{"compound": "AgBiP2Se6", "space_group": "No. 148", "method": "rev-vdW-DF2", "harmonic average of the effective mass of holes over crystal directions [mₑ]": 1.533}
{"compound": "BiO6SbY2", "space_group": "No. 146", "method": "mBJ", "remark": "doubtful", "harmonic average of the effective mass of holes over crystal directions [mₑ]": 4.180}
{"compound": "Br4Cu2Zn", "space_group": "No. 121", "method": "DFT-LDA", "harmonic average of the effective mass of holes over crystal directions [mₑ]": 1.026}
{"compound": "Ag2AuC6Na3", "space_group": "No. 12", "method": "r²SCAN", "harmonic average of the effective mass of holes over crystal directions [mₑ]": 0.892, "shear modulus (VRH average) [GPa]": 21.51, "modulus of elasticity (Hill average) [GPa]": 55.58, "alloy formation enthalpy from the P4/mmm parent compounds NaAgC2 and NaAuC2 [meV/atom]": -2.394, "νH": 0.292, "speed of sound (longitudinal, polycrystalline) [km/s]": 4.174}
{"compound": "NaAgZn2In2S6", "space_group": "Pm", "method": "GGA-PBEsol", "harmonic average of the effective mass of holes over crystal directions [mₑ]": 0.482, "shear modulus (VRH average) [GPa]": 17.45, "modulus of elasticity (Hill average) [GPa]": 47.52, "largest normal-mode wavenumber at the simulation cell's Brillouin-zone center [cm^-1]": 362.5, "νH": 0.362, "speed of sound (longitudinal, polycrystalline) [km/s]": 4.422}
{"compound": "BrIMg2Se", "space_group": "No. 12", "method": "SCAN", "remark": "doubtful", "harmonic average of the effective mass of holes over crystal directions [mₑ]": 0.633}
{"compound": "Rb4SSe", "space_group": "R-3m", "method": "LAK", "remark": "doubtful", "harmonic average of the effective mass of holes over crystal directions [mₑ]": 3.009}
{"compound": "Li2Lu3NaRh3Sb3", "space_group": "No. 44", "method": "r²SCAN", "harmonic average of the effective mass of holes over crystal directions [mₑ]": 0.213, "shear modulus (VRH average) [GPa]": 53.19, "modulus of elasticity (Hill average) [GPa]": 136.5, "alloy formation enthalpy from the F-43m parent compounds LiLuRhSb and NaLuRhSb [meV/atom]": 4.938, "νH": 0.284, "speed of sound (longitudinal, polycrystalline) [km/s]": 4.296}
{"compound": "CaO3Pt", "space_group": "No. 182", "method": "optB88-vdW", "remark": "doubtful", "harmonic average of the effective mass of holes over crystal directions [mₑ]": 2.340}
{"compound": "Mo2Se4Te2W", "space_group": "No. 8", "system": "sheet, 1 ML", "method": "DFT-LDA", "harmonic average of the effective mass of holes over crystal directions [mₑ]": 0.653}
{"compound": "N8Si5Sn", "space_group": "No. 216", "method": "r²SCAN", "harmonic average of the effective mass of holes over crystal directions [mₑ]": 0.868, "alloy formation enthalpy from the Fd-3m parent compounds Si3N4 and Sn3N4 [meV/atom]": 90.86}
{"compound": "AlAs4Ga2In", "space_group": "No. 5", "method": "r²SCAN", "harmonic average of the effective mass of holes over crystal directions [mₑ]": 0.151, "alloy formation enthalpy from the I-42m parent compounds In3AlAs4 and Ga3AlAs4 [meV/atom]": 8.100}
{"compound": "CrFrSe2", "space_group": "No. 160", "method": "revTPSS", "remark": "doubtful", "harmonic average of the effective mass of holes over crystal directions [mₑ]": 0.625}
{"compound": "MgO6Sn4Zn", "space_group": "No. 6", "method": "GGA-PBEsol", "harmonic average of the effective mass of holes over crystal directions [mₑ]": 0.459, "median optical transition energy [eV]": 3.234, "alloy formation enthalpy from the Pmn21 parent compounds Sn2ZnO3 and Sn2MgO3 [meV/atom]": 0.904}
{"compound": "Bi2LaO9Sc3", "space_group": "No. 8", "method": "mBJ", "harmonic average of the effective mass of holes over crystal directions [mₑ]": 1.570}
{"compound": "SnGeSTe", "space_group": "Pm", "system": "sheet, 2 layers", "method": "rVV10", "remark": "doubtful: the gap is so narrow that the bands may be inverted", "harmonic average of the effective mass of holes over crystal directions [mₑ]": 0.228}